DFT results

Calculations on an O atom (bonded to 2 In, 1 Ga and 1 Zn; 2.66 Å from the defect) at an O vacancy (charge 0; the missing O was bonded to 1 In and 2 Ga; nearest metals Ga at 1.6 Å, Ga at 1.6 Å, In at 2.1 Å, Zn at 3.2 Å and In at 3.2 Å) in amorphous In-Ga-Zn oxide (In:Ga:Zn = 2:1:1) with r²SCAN (remark: such values missed their lab check; a learned potential made the glass) yield a quadrupole coupling C_Q of ¹⁷O of -2.03 MHz and a field-gradient asymmetry η of 0.46. With HSE06 on r²SCAN geometries, we obtain for a Zn atom (bonded to 4 O at 1.91 to 2.00 Å) in low-density amorphous structure of InGaZnO4 at 4.75 grams per cubic centimetre (sample 1, generated by quenching, no defect introduced) (remark: such values missed their lab check; a learned potential made the glass) a quadrupole coupling C_Q of ⁶⁷Zn of -14.0 MHz. Calculations on the gas-phase ion-pair formation e⁻ + PMe2(OtBu) → PMe2⁻ + OtBu⁺ (rearranged) + e⁻ with r²SCAN-D4//ωB97X-D3(BJ) (remark: not checked against measurements) yield a thermochemical threshold energy at 0 K of 8.85 eV. With r²SCAN+rVV10, we obtain for the reaction O-[C3H9Si]* + Ru(EtCp)2 → O-Ru(EtCp)* + [C3H9Si]EtCp (Ru(EtCp)2 = bis(ethylcyclopentadienyl)ruthenium) at a full inhibitor layer of (dimethylamino)trimethylsilane (bound by SiMe3(NMe2) + H* → SiC3H9* + C2H7N; 2.5 per nm²), less one molecule per cell, on amorphous HfO2 surface bearing 6.7 OH groups per nm² (1.19 nm² of surface per supercell) (remark: an unconfirmed saddle; one patch of a glass that a learned potential made) a reacting Si-C distance at the transition state of 2.17 Å, a reacting Ru-O distance at the transition state of 2.07 Å, a reacting Si-O distance at the transition state of 3.09 Å, a reacting Ru-C distance at the transition state (shortest of 5) of 2.09 Å and a reacting Ru-C distance at the transition state (longest of 5) of 3.19 Å. Calculations on cubic YMgCu4 (F-43m, no. 216) with r²SCAN (remark: not checked against measurements) yield a share of the Fermi surface area (open sheets) of 99 %. With ωB97M-V//ωB97X-D3(BJ), we obtain for the gas-phase dissociative ionization e⁻ + AlCl3(NHMe2) → AlCl3⁺ + HNMe2 + 2 e⁻ (remark: not checked against measurements) a thermochemical threshold energy at 0 K of 13.24 eV. Calculations on interstitial C at the Si-terminated CoSi2(111)/N-terminated WC-type TaN(0001) coincidence interface (Γ = 1/0.86 atoms/nm², 7:12 interface supercell, twisted by 10.9°, TaN lattice strained -2.2% and -2.2%) with RPBE (remark: the same calculation in r2SCAN missed its lab check; an idealized interface, with no sites tried inside the TaN; a lower structure may exist; the clean interface may be only metastable; a lower, rearranged form isn't counted; the conductor would break within itself first; the fracture surfaces are metastable) yield a Rice-Wang change in the work of separation per solute atom (negative if embrittling) (solute on the CoSi2 fracture surface) of 1.75 eV. With scalar-relativistic PBE0, we obtain for a pair of neutral Mg and Zn atoms in vacuum (zero of energy at infinitely separated atoms, lowest electronic state obtained) (remark: not checked against measurements) an interaction energy (1.8 Å apart) of 4.237 eV, an interaction energy (2 Å apart) of 2.290 eV, an interaction energy (2.2 Å apart) of 1.187 eV, an interaction energy (2.4 Å apart) of 0.571 eV, an interaction energy (2.6 Å apart) of 0.235 eV and an interaction energy (2.8 Å apart) of 0.059 eV. Calculations on *CH3N(CH2)CH3 → *CH3N(CH2)CH2 + *H on the Al/Sc-terminated Al3Sc(111) facet with rev-vdW-DF2 (remark: not checked against measurements) yield a reaction energy (each species adsorbed separately) of -0.12 eV. With harmonic transition-state theory on optB88-vdW//rev-vdW-DF2, we obtain for the reaction HBr* + O* → OH* + Br* on Mo(111) (remark: the same calculation in rev-vdW-DF2 missed its lab check on barriers) a log10 of the forward rate constant in s⁻¹ (200 °C, per site at unit coverages) of 12.2, a log10 of the forward rate constant in s⁻¹ (300 °C, per site at unit coverages) of 12.3, a log10 of the forward rate constant in s⁻¹ (400 °C, per site at unit coverages) of 12.3 and a log10 of the backward rate constant in s⁻¹ (300 °C, per site at unit coverages) of -3.3. With r²SCAN + a Boltzmann size-effect model, we obtain for Hf2PbC MAX phase (J ⟂ [-12-10] within the (10-10) surface plane, single crystal, Fuchs-Sondheimer-type diffuse surfaces with p = 0) (remark: not checked against measurements; its bulk resistivity comes from a calculation that missed its lab check) a square-wire resistivity at 295 K (5 nm wide) of 129 μΩ cm, a square-wire resistivity at 295 K (10 nm wide) of 91.0 μΩ cm and a square-wire resistivity at 295 K (20 nm wide) of 71.2 μΩ cm. Calculations on the gas-phase dissociative electron attachment e⁻ + NiF(dmamp) → NiF⁻ + dmamp (dmamp: 1-dimethylamino-2-methyl-2-propoxo) with PBE0-D3(BJ)//ωB97X-D3(BJ) (remark: not checked against measurements; a ground state's spin is unsure) yield a thermochemical threshold energy at 0 K of 3.02 eV.